Computed values

formula & case & method & remark & result \\
\hline
reaction Ru(EtCp)2* → Ru(EtCp)* + (EtCp)* on Ru(10-15) precovered with 5.9 NH per nm² & cell cross-section 1.69 nm^2 & r²SCAN+rVV10//rev-vdW-DF2 & the same calculation in rev-vdW-DF2 missed its lab check on clean surfaces' barriers; the barrier may be too high, as the path starts above the reactants' lowest state; the layer rearranges into a higher form than its reference, and a lower one may exist; the search may have missed a lower arrangement of the layer & E_a,app (from the gas-phase reactant) -1.09 eV; TS energy shift, covered minus clean surface, gas-referenced 2.47 eV \\
RhCl(CO)2(a) → Rh(CO)2(a) + Cl(a) on the Rh(211) surface with a preadsorbed boron density of 10.3 atoms/nm² & cell cross-section 1.07 nm^2 & r²SCAN+rVV10//rev-vdW-DF2 & the same calculation in rev-vdW-DF2 missed its lab check on clean surfaces' barriers; the slab's lower magnetic state isn't used & E_a,app (from the gas-phase reactant) -4.22 eV \\
surface reaction Mo((CH3)3CN)2Cl2(a) → Mo((CH3)3CN)Cl2(a) + (CH3)3CN(a) on Mo(110) with a preadsorbed Si density of 11.4 nm⁻² & cell cross-section 1.75 nm^2 & rev-vdW-DF2 & this method missed its lab check on clean surfaces' barriers; the barrier may be too high, as the path starts above the reactants' lowest state; the surface itself rearranges & E_a,app (from the gas-phase reactant) -1.66 eV \\
reaction IrCp(CO)2* → IrCp(CO)* + CO* on Ir(111) precovered with 5.6 CO per nm² & cell cross-section 1.61 nm^2 & rev-vdW-DF2 & this method missed its lab check on clean surfaces' barriers & E_a,app (from the gas-phase reactant) -2.28 eV \\